First-principles data

DFT (LDA) gives NiZnTe2 [R3m] (remark: doubtful) an electronic DOS g(E_F) of 0.708 states/eV per atom.